Computed values

1. diamond cubic Si, Zn<sub>Si</sub>–Bi<sub>Si</sub> pair, charge 0, spin 1/2, about Cs symmetry, nucleus: Zn with 3 Si at 2.33 to 2.44 Å and 1 Bi at 2.66 Å, part of the defect, 2.44 Å from the atom with the most spin: r2SCAN on HSE06 geometries (remark: probably depends on the cell's size; the isotropic part lacks core polarization) ⁶⁷Zn isotropic hyperfine interaction A<sub>iso</sub> -13.9 MHz, Zn-67 anisotropic HFCC A<sub>dip</sub> (A∥ = A<sub>iso</sub> + 2A_dip) 8.60 MHz
2. rutile SnO<sub>2</sub> [P4<sub>2</sub>/mnm], Zn<sub>Sn</sub>–Sb<sub>Sn</sub> pair, charge +1, spin 1, about C1 symmetry, nucleus: Zn with 5 O at 1.95 to 2.22 Å, part of the defect, 2.29 Å from the atom with the most spin: HSE06 (remark: the isotropic part lacks core polarization) ⁶⁷Zn isotropic hyperfine interaction A<sub>iso</sub> -6.05 MHz, Zn-67 anisotropic HFCC A<sub>dip</sub> (A∥ = A<sub>iso</sub> + 2A_dip) 0.33 MHz
3. cubic diamond (C), Zn<sub>C</sub> center, charge +1, spin 3/2, about Td symmetry, nucleus: Zn with 4 C at 1.82 Å, part of the defect, 1.82 Å from the atom with the most spin: HSE06 (remark: the isotropic part lacks core polarization) ⁶⁷Zn isotropic hyperfine interaction A<sub>iso</sub> -51.5 MHz, Zn-67 anisotropic HFCC A<sub>dip</sub> (A∥ = A<sub>iso</sub> + 2A_dip) 0.00 MHz
4. w-AlN, Zn<sub>Al</sub>–Hf<sub>Al</sub> pair, charge -1, spin 1/2, about Cs symmetry, nucleus: Zn with 4 N at 2.00 to 2.05 Å, part of the defect, 3.05 Å from the atom with the most spin: PBEsol on HSE06 geometries (remark: the isotropic part lacks core polarization) ⁶⁷Zn isotropic hyperfine interaction A<sub>iso</sub> -1.52 MHz, Zn-67 anisotropic HFCC A<sub>dip</sub> (A∥ = A<sub>iso</sub> + 2A_dip) 0.10 MHz
5. wurtzite ZnO, V<sub>Zn</sub>–S<sub>O</sub> pair, charge -1, spin 1/2, about Cs symmetry, nucleus: Zn with 4 O at 1.90 to 2.03 Å, 4.14 Å from the atom with the most spin, mean of 2 alike: HSE06 (remark: this charge is never the stable one; the isotropic part lacks core polarization) ⁶⁷Zn isotropic hyperfine interaction A<sub>iso</sub> -3.91 MHz, Zn-67 anisotropic HFCC A<sub>dip</sub> (A∥ = A<sub>iso</sub> + 2A_dip) -0.32 MHz
6. beta-Ga<sub>2</sub>O<sub>3</sub> [C2/m], Zn<sub>Ga</sub>–C<sub>O</sub> pair, charge 0, spin 1/2, on the Ga site with 4 O at a mean 1.84 Å and the O site with 3 Ga at a mean 1.87 Å, about C1 symmetry, nucleus: Zn with 3 O at 1.88 to 1.95 Å and 1 C at 2.15 Å, part of the defect, 2.15 Å from the atom with the most spin: DD-PBE0 on HSE06 geometries (remark: the isotropic part lacks core polarization) ⁶⁷Zn isotropic hyperfine interaction A<sub>iso</sub> 73.4 MHz, Zn-67 anisotropic HFCC A<sub>dip</sub> (A∥ = A<sub>iso</sub> + 2A_dip) 11.5 MHz
7. rutile GeO2 [P42/mnm], Zn on Ge's site, charge +1, spin 3/2, about C2h symmetry, nucleus: Zn with 6 O at 1.95 to 2.06 Å, part of the defect, 2.06 Å from the atom with the most spin: HSE06 (remark: the isotropic part lacks core polarization) ⁶⁷Zn isotropic hyperfine interaction A<sub>iso</sub> -28.1 MHz, Zn-67 anisotropic HFCC A<sub>dip</sub> (A∥ = A<sub>iso</sub> + 2A_dip) -7.43 MHz
8. zinc-blende SiGe [F-43m], Zn on Si's site, an ordered alloy, charge -1, spin 1/2, about Cs symmetry, nucleus: Zn with 4 Ge at 2.38 to 2.50 Å, part of the defect, 2.5 Å from the atom with the most spin: HSE06 (remark: probably depends on the cell's size; the isotropic part lacks core polarization) ⁶⁷Zn isotropic hyperfine interaction A<sub>iso</sub> -12.0 MHz, Zn-67 anisotropic HFCC A<sub>dip</sub> (A∥ = A<sub>iso</sub> + 2A_dip) 7.79 MHz
9. InGaZnO4 [P2/m], W on In's site next to Zn on Ga's site, Ga and Zn ordered in rows, charge +1, spin 1/2, on the In site with 6 O at a mean 2.19 Å, about C1 symmetry, nucleus: Zn with 5 O at 1.96 to 2.25 Å, part of the defect, 3.68 Å from the atom with the most spin: r2SCAN on HSE06 geometries (remark: the isotropic part lacks core polarization) ⁶⁷Zn isotropic hyperfine interaction A<sub>iso</sub> 1.64 MHz, Zn-67 anisotropic HFCC A<sub>dip</sub> (A∥ = A<sub>iso</sub> + 2A_dip) 0.08 MHz